{"compound": "reactant complex of the gas-phase abstraction Ir(cod)Cp + CH3 → Ir(cyclo[CH2CH2CHCHCH2CHCHCH])Cp + CH4", "system": "doublet; cod: 1,5-cyclooctadiene", "method": "PBE0-D3(BJ)//ωB97X-D3(BJ)", "remark": "not checked against measurements", "enthalpy minus the summed enthalpies of the isolated reactants, all at 298 K [kJ mol⁻¹]": -7.2}
{"compound": "an intermediate of the gas-phase oxidative addition Ir(acac) + CH4 → IrH(acac)(CH3)", "system": "singlet, with both the old and the new bonds; acac: acetylacetonate", "method": "r2SCAN-D4//ωB97X-D3(BJ)", "remark": "not checked against measurements", "enthalpy minus the summed enthalpies of the isolated reactants, all at 298 K [kJ mol⁻¹]": -78.9}
{"compound": "reactant complex of the gas-phase protolysis ScCp3 + N2H4 → Sc(NH2NH)Cp2 + CpH", "system": "calculated as a singlet", "method": "r2SCAN-D4//ωB97X-D3(BJ)", "remark": "not checked against measurements", "enthalpy minus the summed enthalpies of the isolated reactants, all at 298 K [kJ mol⁻¹]": -71.5}
{"compound": "product complex of the gas-phase ligand exchange Sb(N(CH3)2)3 + Si2H6 → SbH(N(CH3)2)2 + CH3N(CH3)SiH2SiH3", "system": "calculated as a singlet", "method": "PW6B95-D3(BJ)//ωB97X-D3(BJ)", "remark": "not checked against measurements", "enthalpy minus the summed enthalpies of the isolated reactants, all at 298 K [kJ mol⁻¹]": -57.1}
{"compound": "reactant-side complex (gas-phase protolysis, ScClF2 + HF → ScF3 + HCl)", "system": "calculated as a singlet", "method": "PBE0-D3(BJ)//ωB97X-D3(BJ)", "remark": "not checked against measurements", "enthalpy minus the summed enthalpies of the isolated reactants, all at 298 K [kJ mol⁻¹]": -77.5}
{"compound": "the product complex of the gas-phase protolysis NiCp(NO) + HI → NiI(NO) + CpH", "system": "singlet", "method": "PBE0-D3(BJ)//ωB97X-D3(BJ)", "remark": "not checked against measurements; spin-contaminated", "enthalpy minus the summed enthalpies of the isolated reactants, all at 298 K [kJ mol⁻¹]": -39.1}
{"compound": "the reactant complex of the gas-phase protolysis TiHF3 + H2 → TiH2F2 + HF", "system": "singlet", "method": "ωB97M-V//ωB97X-D3(BJ)", "remark": "not checked against measurements", "enthalpy minus the summed enthalpies of the isolated reactants, all at 298 K [kJ mol⁻¹]": 1.5}
{"compound": "product complex of the vapor-phase ligand redistribution InH2Cl + AlH3 → InH3 + AlH2Cl", "system": "calculated as a singlet", "method": "r2SCAN-D4//ωB97X-D3(BJ)", "remark": "not checked against measurements", "enthalpy minus the summed enthalpies of the isolated reactants, all at 298 K [kJ mol⁻¹]": -157.0}
{"compound": "the reactant complex of the gas-phase ligand exchange MoH3Cl + AlH3 → MoH4 + AlH2Cl", "system": "triplet", "method": "PW6B95-D3(BJ)//ωB97X-D3(BJ)", "remark": "not checked against measurements", "enthalpy minus the summed enthalpies of the isolated reactants, all at 298 K [kJ mol⁻¹]": -169.4}
{"compound": "product complex of the vapor-phase ligand redistribution VOCl3 + Al(C2H5)3 → VO(C2H5)Cl2 + Al(C2H5)2Cl", "system": "calculated as a singlet", "method": "PW6B95-D3(BJ)//ωB97X-D3(BJ)", "remark": "not checked against measurements", "enthalpy minus the summed enthalpies of the isolated reactants, all at 298 K [kJ mol⁻¹]": -150.9}
{"compound": "the reactant complex of the gas-phase abstraction Cu(P(CH3)3)(acac) + NH2 → Cu(CH3C(O)CHC(CH2)O)(P(CH3)3) + NH3", "system": "doublet; acac: acetylacetonate", "method": "ωB97M-V//ωB97X-D3(BJ)", "remark": "not checked against measurements", "enthalpy minus the summed enthalpies of the isolated reactants, all at 298 K [kJ mol⁻¹]": -105.8}
{"compound": "complex between the products InBrCl2 and HCl of the gas-phase InCl3 + HBr protolysis", "system": "calculated as a singlet", "method": "r2SCAN-D4//ωB97X-D3(BJ)", "remark": "not checked against measurements", "enthalpy minus the summed enthalpies of the isolated reactants, all at 298 K [kJ mol⁻¹]": -50.0}
{"compound": "encounter complex for gas-phase conversion of Ta(CH3)2F3 and Al(CH3)3 into Ta(CH3)3F2 and Al(CH3)2F by ligand exchange", "system": "calculated as a singlet", "method": "r2SCAN-D4//ωB97X-D3(BJ)", "remark": "not checked against measurements", "enthalpy minus the summed enthalpies of the isolated reactants, all at 298 K [kJ mol⁻¹]": -51.1}
{"compound": "the product complex of the gas-phase ligand exchange PtF6 + BCl3 → PtClF5 + BCl2F", "system": "triplet", "method": "PBE0-D3(BJ)//ωB97X-D3(BJ)", "remark": "not checked against measurements; strong spin-orbit coupling is left out", "enthalpy minus the summed enthalpies of the isolated reactants, all at 298 K [kJ mol⁻¹]": -224.4}
{"compound": "intermediate in the gas-phase exchange of ligands between IrHF5 and BH3 to give IrH2F4 and BH2F", "system": "quartet, whose only reacting bonds are the old B-H and the new B-F", "method": "PW6B95-D3(BJ)//ωB97X-D3(BJ)", "remark": "not checked against measurements; strong spin-orbit coupling is left out", "enthalpy minus the summed enthalpies of the isolated reactants, all at 298 K [kJ mol⁻¹]": -184.0}
{"compound": "reactant-side complex (gas-phase protolysis, Sc(NH2)Cl2 + NH3 → Sc(NH2)2Cl + HCl)", "system": "calculated as a singlet", "method": "r2SCAN-D4//ωB97X-D3(BJ)", "remark": "not checked against measurements", "enthalpy minus the summed enthalpies of the isolated reactants, all at 298 K [kJ mol⁻¹]": -132.7}
{"compound": "encounter complex for gas-phase conversion of AlH(CH3)Cl and AlH3 into AlH2Cl and AlH2(CH3) by ligand exchange", "system": "calculated as a singlet", "method": "PW6B95-D3(BJ)//ωB97X-D3(BJ)", "remark": "not checked against measurements", "enthalpy minus the summed enthalpies of the isolated reactants, all at 298 K [kJ mol⁻¹]": -139.0}
{"compound": "reactant complex of the gas-phase abstraction Sc(Me-amd)Cp2 + CH3 → Sc(CH3NC(CH3)NCH2)Cp2 + CH4", "system": "doublet; Me-amd: N,N'-dimethylacetamidinate", "method": "r2SCAN-D4//ωB97X-D3(BJ)", "remark": "not checked against measurements", "enthalpy minus the summed enthalpies of the isolated reactants, all at 298 K [kJ mol⁻¹]": -5.1}
{"compound": "product complex of the gas-phase protolysis Co(EtCp)2 + N2H4 → Co(NH2NH)(EtCp) + EtCpH", "system": "doublet; EtCpH: 1-ethylcyclopentadiene", "method": "PBE0-D3(BJ)//ωB97X-D3(BJ)", "remark": "not checked against measurements", "enthalpy minus the summed enthalpies of the isolated reactants, all at 298 K [kJ mol⁻¹]": 66.6}
{"compound": "product complex (PC) for the abstraction MoCl4(g) + SiCl3(g) → MoCl3(g) + SiCl4(g)", "system": "spin quartet", "method": "PW6B95-D3(BJ)//ωB97X-D3(BJ)", "remark": "not checked against measurements", "enthalpy minus the summed enthalpies of the isolated reactants, all at 298 K [kJ mol⁻¹]": -126.6}
{"compound": "the reactant complex of the gas-phase protolysis PtF6 + N2H4 → Pt(NH2NH)F5 + HF", "system": "triplet", "method": "PW6B95-D3(BJ)//ωB97X-D3(BJ)", "remark": "not checked against measurements; strong spin-orbit coupling is left out", "enthalpy minus the summed enthalpies of the isolated reactants, all at 298 K [kJ mol⁻¹]": -330.4}
{"compound": "product complex of the gas-phase abstraction Ir(Me-amd)(CO)2 + NH2 → Ir(CH3NC(CH3)NCH2)(CO)2 + NH3", "system": "doublet; Me-amd: N,N'-dimethylacetamidinate", "method": "PW6B95-D3(BJ)//ωB97X-D3(BJ)", "remark": "not checked against measurements", "enthalpy minus the summed enthalpies of the isolated reactants, all at 298 K [kJ mol⁻¹]": -102.5}
{"compound": "the reactant complex of the gas-phase oxidative addition Pt(PF3)3 + CH3CH2I → Pt(C2H5)I(PF3)3", "system": "singlet", "method": "ωB97M-V//ωB97X-D3(BJ)", "remark": "not checked against measurements", "enthalpy minus the summed enthalpies of the isolated reactants, all at 298 K [kJ mol⁻¹]": -49.5}
{"compound": "product complex of the gas-phase ligand exchange Ni(acac)2 + Al(CH3)3 → Ni(acac)(CH3) + Al(acac)(CH3)2", "system": "triplet; acac: acetylacetonate", "method": "PBE0-D3(BJ)//ωB97X-D3(BJ)", "remark": "not checked against measurements; a ground state's spin is unsure", "enthalpy minus the summed enthalpies of the isolated reactants, all at 298 K [kJ mol⁻¹]": -122.5}
{"compound": "reactant complex of the gas-phase protolysis Ni(Me-amd)2 + HCOOH → Ni(Me-amd)(HCOO) + HMe-amd", "system": "singlet; HMe-amd: N,N'-dimethylacetamidine, Me-amd: N,N'-dimethylacetamidinate", "method": "r2SCAN-D4//ωB97X-D3(BJ)", "remark": "not checked against measurements", "enthalpy minus the summed enthalpies of the isolated reactants, all at 298 K [kJ mol⁻¹]": -58.7}
{"compound": "the reactant complex of the gas-phase protolysis WO2(CH3O)Cl + CH3OH → WO2(CH3O)2 + HCl", "system": "singlet", "method": "r2SCAN-D4//ωB97X-D3(BJ)", "remark": "not checked against measurements", "enthalpy minus the summed enthalpies of the isolated reactants, all at 298 K [kJ mol⁻¹]": -56.4}
{"compound": "encounter complex for gas-phase conversion of RhCl(PF3)2 and SiH2I2 into RhI(PF3)2 and SiH2ClI by ligand exchange", "system": "calculated as a singlet", "method": "PW6B95-D3(BJ)//ωB97X-D3(BJ)", "remark": "not checked against measurements", "enthalpy minus the summed enthalpies of the isolated reactants, all at 298 K [kJ mol⁻¹]": -92.8}
{"compound": "the reactant complex of the gas-phase ligand exchange Ti(N(CH3)2)2Cl2 + AlH3 → TiH(N(CH3)2)2Cl + AlH2Cl", "system": "singlet", "method": "ωB97M-V//ωB97X-D3(BJ)", "remark": "not checked against measurements", "enthalpy minus the summed enthalpies of the isolated reactants, all at 298 K [kJ mol⁻¹]": -129.4}
{"compound": "reactant complex of the gas-phase reaction Hf(CH3O)3Cp + SiH(OSiH3)3 → HfH(CH3O)3 + Si(OSiH3)3(cyclo[CHCHCHCHCH])", "system": "singlet; second reactant: a molecular model of a hydride; surface modeled: silica", "method": "ωB97M-V//ωB97X-D3(BJ)", "remark": "not checked against measurements", "enthalpy minus the summed enthalpies of the isolated reactants, all at 298 K [kJ mol⁻¹]": -58.5}
{"compound": "reactant complex of the gas-phase protolysis TaH3Cp2 + HCl → TaH3CpCl + CpH", "system": "calculated as a singlet", "method": "PW6B95-D3(BJ)//ωB97X-D3(BJ)", "remark": "not checked against measurements", "enthalpy minus the summed enthalpies of the isolated reactants, all at 298 K [kJ mol⁻¹]": -30.3}
{"compound": "initial complex formed between IrH(CO)4 and SiCl2 in the gas phase en route to the insertion product Ir(SiHCl2)(CO)4", "system": "calculated as a singlet", "method": "PBE0-D3(BJ)//ωB97X-D3(BJ)", "remark": "not checked against measurements", "enthalpy minus the summed enthalpies of the isolated reactants, all at 298 K [kJ mol⁻¹]": -23.1}
{"compound": "reactant complex of the gas-phase abstraction WH2Cp2 + Br → WHCp2 + HBr", "system": "doublet state", "method": "ωB97M-V//ωB97X-D3(BJ)", "remark": "not checked against measurements; strong spin-orbit coupling is left out", "enthalpy minus the summed enthalpies of the isolated reactants, all at 298 K [kJ mol⁻¹]": -112.0}